Calculated properties

[r2SCAN with HSE06 band edges] tetragonal BaTiO₃ (P4mm), Li dopant on a Ba site (Li_Ba), using elemental reference phases for the atomic chemical potentials (remark: the perfect host is probably unstable at 0 K; not checked against measurements): defect formation energy E^f for a mid-gap Fermi level = 3.97 eV, favoured charge state with the Fermi energy at the middle of the band gap = -1 e
[HSE06] rhombohedral Bi₂Se₃, Cl interstitial defect (Clᵢ) (remark: the guest may have taken a host atom's site): nearest-neighbor Cl-Bi distance (charge state -1) = 2.50 Å